Calculated properties

With HSE06 hybrid DFT, we obtain for an antimony atom occupying a nickel lattice site (Sb_{Ni}) in HfNi₂Si₂ (space group I4/mmm, #139) (1 in 10) a substitution energy E_sub of 3.91 eV.
With vdW-DF2, we obtain for a copper atom occupying a tellurium lattice site (Cu_{Te}) (site 3 of 3) in alpha-As₂Te₃ (1 in 18) (remark: doubtful: it includes the strain energy of another functional's geometry) a substitution energy E_sub of 1.15 eV.